First-principles data

Within Stillinger-Weber (force field), an atomically thin sheet of MoSTe (biaxially strained in plane by +2%) is found to have a lowest optical phonon at the zone centre (negative if imaginary) of 157.1 cm⁻¹. TaNbC2 (Imm2) was studied in SevenNet-0 (machine-learned potential), where its lowest optical phonon at the zone centre (negative if imaginary) equals 140.8 cm⁻¹. Cs2LiSbBr6 (No. 38) was studied in PET-MAD-S 1.6 (machine-learned potential), where its lowest optical phonon at the zone centre (negative if imaginary) equals 24.02 cm⁻¹. half-Heusler ScPdSb (No. 216) was studied in DFT-PBEsol, where its lowest optical phonon at the zone centre (negative if imaginary) equals 174.7 cm⁻¹. SiTi (No. 225) (biaxial ε∥ = -0.5%, (001) plane) was studied in PET-MAD-S 1.6 (machine-learned potential), where its lowest optical phonon at the zone centre (negative if imaginary) equals 420.1 cm⁻¹. Hf3TiS8 (No. 115) was studied in SevenNet-l3i5 (machine-learned potential), where its lowest optical phonon at the zone centre (negative if imaginary) equals -62.08 cm⁻¹. KNaCl2 (R-3m) was studied in PET-OMAD-S (machine-learned potential), where its lowest optical phonon at the zone centre (negative if imaginary) equals 110.2 cm⁻¹. Within DFT-PBEsol, Cd4Se3Te (P3m1) (-3% uniaxial strain along [0001]) is found to have a lowest optical phonon at the zone centre (negative if imaginary) of 22.31 cm⁻¹. As measured, ThO2 (Fm-3m) has an electronic permittivity of 4.3 (square of refractive index above lattice frequencies) and a refractive index of 2.2 (visible spectrum). Within DFT-PBEsol, thorianite (ThO2) is found to have a lowest optical phonon at the zone centre (negative if imaginary) of 280.5 cm⁻¹, a mean electronic relative permittivity of 4.904, a long-wavelength refractive index (mean over directions) of 2.215 and a birefringence (extraordinary less ordinary index) of 0.000. Within PET-OMat-S (machine-learned potential), La2InAl2Sb (No. 44) is found to have a lowest optical phonon at the zone centre (negative if imaginary) of -61.84 cm⁻¹. Within DFT-PBEsol, Li5NCl2 (No. 166) (under 6 GPa) is found to have a lowest optical phonon at the zone centre (negative if imaginary) of 130.9 cm⁻¹. Within DFT-PBE, chalcopyrite AgGaS2 (I-42d) (+2% biaxial strain in the (001) plane) is found to have a lowest optical phonon at the zone centre (negative if imaginary) of 34.92 cm⁻¹.